First-principles data

Q: What does TASK give for Na2 Nb1 O6 Ta1 in R3?
A: The average electron effective mass is 0.77 m_e.

Q: What does AM05 give for Mg1 Se1 Si1 Te3 Tl2 in Cm?
A: The average electron effective mass is 0.33 m_e.

Task: estimate the DFT (LDA) result for Cl3 Rb1 in P-1 (remark: doubtful).
Answer: average electron effective mass 0.62 m_e

Q: What does DFT-r2SCAN give for wolframite-type GaTaO4?
A: The average electron effective mass is 0.92 m_e.

Q: What does DFT-r2SCAN give for La1 O9 Sc3 Y2 in Cm?
A: The average electron effective mass is 1.10 m_e.

Task: estimate the rev-vdW-DF2 result for Bi4 O1 S1 Te4 in P2/m (remark: doubtful: the gap is so narrow that the bands may be inverted).
Answer: average electron effective mass 0.05 m_e

Task: estimate the HSE06+D3(BJ) result for a sheet of Sb2S2Te in R3m (1 layer).
Answer: average electron effective mass 0.17 m_e

Q: What does HSE06+D3 give for a nanosheet of 4H-AgI (N = 4 layers)?
A: The average electron effective mass is 0.28 m_e.

Q: What does r²SCAN+D3(BJ)-ATM give for a nanosheet of As1 S2 in C2 (N = 2 layers)?
A: The average electron effective mass is 1.32 m_e.

Q: What does rev-vdW-DF2 give for Br1 H2 Lu1 in R-3m?
A: The average electron effective mass is 0.61 m_e.

Q: What does DFT-r2SCAN give for Bi1 Cs3 Te3 in R3m?
A: The average electron effective mass is 0.47 m_e.

Task: estimate the GAM result for a nanosheet of In1 Si1 Te3 in P-31m (N = 3 layers).
Answer: average electron effective mass 0.29 m_e

Q: What does DFT-r2SCAN give for Al10As8BiP in P-4?
A: The average electron effective mass is 0.30 m_e.

Task: estimate the WC result for MgHgS2 in Cm.
Answer: average electron effective mass 0.15 m_e

Q: What does GAM give for Ba1 O6 Pb1 Sn1 Ti1 in Pmmm?
A: The average electron effective mass is 0.38 m_e.

Q: What does DFT-r2SCAN give for PbBiPO5 in P-1?
A: The average electron effective mass is 0.69 m_e.